monoclinic tin bismuth selenide SnBi2Se (space group P21/m) / r2SCAN+rVV10 / band center ε_6p − E_F of occupied Bi states -2.81 eV / 4p orbital population per Se atom (occupied states) 4.5 / band center ε_4p − E_F of occupied Se states -3.33 eV